First-principles data

According to r2SCAN, a (10$\bar{1}$0)-oriented surface of trigonal MgIrAsO$_6$ (P$\bar{3}$1c, #163) (terminated by AsO$_2$ (out of IrAsO$_4$) over IrO$_2$ (out of IrAsO$_4$) and Mg$_2$O$_4$) has a sphere-integrated magnetic moment of the topmost iridium atoms of 0.34 μB.

According to r2SCAN with HSE06 band edges, rhombohedral barium zirconate (BaZrO$_3$) (R$\bar{3}$c, #167) has a Fermi-level limit for hole doping measured upward from the top of the valence band of 0.81 eV and an n-type pinning energy below the conduction band minimum of -0.66 eV.

According to r2SCAN, a (100)-oriented surface of monoclinic tantalum telluride Ta$_3$Te$_4$ (C2/m, #12) (terminated by Te over Ta) has an average surface formation energy of 0.77 J m-2 and an azimuthally averaged mean surface stress (tensile > 0) of 0.1 N/m.

At the r2SCAN+rVV10 level, rhombohedral HgInAsSe (R3m, #160) shows a DOS(E$_F$) (with SOC) of 0.00 per eV per atom.